Computed values

| compound | space group | system | method | result |
|---|---|---|---|---|
| Al | Fm-3m | F-H pair (F off-centre on a vacant Al site and interstitial H), 108-site supercell, 2.56 Å apart, sharing no host neighbours, F beside 3 Al, H beside 3 Al | r2SCAN | minimum H-Al distance 1.83 angstrom |
| CuAl2 | I4/mcm | hydrogen interstitial (H(i)), ground-state configuration, H adjacent to 2 Al | r2SCAN | minimum H-Al distance 1.63 angstrom; separation of the hydrogen atom from the closest ideal H-neighboring aluminum lattice site 1.35 angstrom |